Task: estimate the r2SCAN+rVV10 result for Fe$_{2}$ZrSr$_{3}$O$_{9}$ [P$\bar{3}$m1, No. 164].
Answer: mean density of states in a window of roughly ±0.4 eV centred on E$_{F}$ 0.083 states/eV per atom, spin polarisation in the vicinity of the Fermi level 70.56 % and largest single-site spin moment (m$_{max}$) 3.360 μB

Task: estimate the DFT-PBEsol result for Mo$_{Ni}^{×}$ in CuNiMo [P$\bar{6}$m2, No. 187] (36-atom cell).
Answer: mean density of states in a window of roughly ±0.4 eV centred on E$_{F}$ 0.551 states/eV per atom

Task: estimate the LDA+U result for K3CrO8 [I-42m].
Answer: largest single-site spin moment (m$_{max}$) 1.239 μB

Task: estimate the DFT-PBEsol result for the (010) face of In$_{3}$BiSe$_{6}$ [P2$_{1}$/m, No. 11] (8.3 Å film).
Answer: calculated electronic band gap 1.48 eV

Q: What does DFT-r2SCAN give for ordered TaPtSi$_{0.25}$Ge$_{0.75}$ [Cm, No. 8]?
A: The B$_{0}$ is 200 GPa.

Task: estimate the vdW-DF result for a sheet of VPt3S4Se4 [Pm] (2 layers).
Answer: largest single-site spin moment (m$_{max}$) 1.160 μB

Q: What does DFT-HSE06 give for v$_{Ga}^{×}$ (site 1 of 2) in ordered In$_{0.5}$Ga$_{0.5}$N [Amm2, No. 38] (32-atom cell, from the pure elements)?
A: The defect formation energy is 7.29 eV.

Task: estimate the DFT-HSE06 result for the (100) face of Ru$_{5}$Nb$_{2}$Ta [Pbam, No. 55] (10.8 Å film).
Answer: mean density of states in a window of roughly ±0.2 eV centred on E$_{F}$ 0.366 states/eV per atom

Q: What does DFT-PBEsol give for Zn$_{Al}$ (site 1 of 2) in Al$_{3}$Ga$_{2}$In$_{2}$Sb$_{7}$ [Imm2, No. 44] (1 in 6)?
A: The calculated largest spacing between adjacent energy levels near the Fermi level is 0.294 eV and the calculated gap between the highest occupied and lowest unoccupied levels is 0.000 eV.

Task: estimate the DFT-PBEsol result for Cr$_{Au}$ in Au$_{2}$Nb$_{3}$ [I4/mmm, No. 139] (1 in 10).
Answer: mean density of states in a window of roughly ±0.4 eV centred on E$_{F}$ 0.725 states/eV per atom, spin polarisation in the vicinity of the Fermi level -1.41 %, total magnetization of the cell 3.273 μB and largest single-site spin moment (m$_{max}$) 2.980 μB

Task: estimate the HSE12s result for the (100) surface of SrCu2As2 [P4/nmm] (4.2 Å film) (remark: doubtful: it includes the strain energy of another functional's geometry).
Answer: surface formation energy 0.75 J/m²

Task: estimate the DFT-HSE06 result for O_F (site 1 of 3) in K3ZnF6 [P-1] (site fraction 1/18).
Answer: substitution energy E$_{sub}$ 1.23 eV

Q: What does DFT-r2SCAN give for ordered BaAl$_{0.75}$In$_{0.25}$SnH [P3m1, No. 156]?
A: The V/N is 25.1 A^3/atom.

Task: estimate the DFT (LDA) result for Cu substituting for Mg in bridgmanite (MgSiO3) [Pnma] (1 in 8).
Answer: total magnetization of the cell 0.999 μB and largest single-site spin moment (m$_{max}$) 0.589 μB

Task: estimate the DFT-r2SCAN result for v$_{Ru}^{×}$ in FeRuSr$_{2}$O$_{6}$ [C2/m, No. 12] (40-atom cell).
Answer: mean outward relaxation of the nearest neighbours around the defect 0.273 Å and maximum change in position of a host atom 0.368 Å

Task: estimate the r2SCAN+SOC result for the (10-10) surface of Cs2BiF6 [P-3m1] (16.8 Å film) (remark: doubtful: the average over energy may be far from the value at the Fermi level itself, and can even change the other way).
Answer: mean density of states in a window of roughly ±0.2 eV centred on E$_{F}$ 0.565 states/eV per atom